Computed values

With DFT (PBEsol), we obtain for the (110) surface of Heusler TiCo2Al (Fm-3m) (8.1 Å film) a D(E) averaged from about 0.2 eV below to about 0.2 eV above E_F of 0.706 states/eV per atom and a largest local magnetic moment (spin contribution) of 0.000 Bohr magnetons. With PET-MAD-S 1.6 (machine-learned potential), we obtain for intermetallic Mg2Rh3In (P4/mmm) a C44 of 80.62 GPa, a Poisson's ratio ν_H in the Hill approximation of 0.240, a longitudinal acoustic velocity (polycrystalline average) of 5.170 km/s, a transverse wave speed c_T in a polycrystalline solid of 3.024 km/s and a Debye temperature (elastic) of 402.2 K. With DFT (r2SCAN), we obtain for Ge substituting for Al (site 2 of 3) in TiCu6Al6 (C2/m) (1 in 12) a D(E) averaged from about 0.4 eV below to about 0.4 eV above E_F of 0.296 states/eV per atom. Calculations on the (100) surface of D022 MoNi3 (t_film = 5.3 Å) with DFT (PBEsol) yield a specific surface energy of 2.97 J/m^2. With hybrid DFT (HSE06), we obtain for GeSb2SeTe3 (Cm) a theoretical largest energy gap near the Fermi level of 0.386 eV and a theoretical electronic gap between occupied and empty levels of 0.386 eV. With hybrid DFT (HSE06), we obtain for the (110) surface of Ba2CaSeO6 (Fm-3m) (t_film = 8.7 Å) an average nearest-neighbour interatomic distance of 2.021 Å, a distance between the top and bottom atomic planes of the slab of 8.125 Å and a shortest nearest-neighbor distance of 1.716 Å. With r²SCAN+rVV10, we obtain for the (11-20) surface of CoAu2CuSn4 (P3m1) (10.3 Å film) a D(E) averaged from about 0.2 eV below to about 0.2 eV above E_F of 0.594 states/eV per atom. With DFT (LDA), we obtain for intermetallic Ca2YAu3 (Cmmm) a D(E) averaged from about 0.4 eV below to about 0.4 eV above E_F of 0.607 states/eV per atom.